| crystal | case | functional | remark | formation energy of the O-deficient interface from the stoichiometric one, referenced to O$_2$ at 0 K without correction [eV per O removed] |
|---|---|---|---|---|
| MFM capacitor at V = 0 (film: Pca21 Hf$_{0.5}$Zr$_{0.5}$O$_2$ (001), both electrodes: W (110)) | 8 cation planes thick, ordered alloy, bcc W strained to fit the film, abrupt single-domain model, polarization counted from cubic fluorite, with 1/2 O removed for each outermost cation at its top interface, polarized toward the top interface | LDA on r2SCAN+rVV10 geometries | not checked against measurements; includes any change in the interface's reconstruction | 4.97 |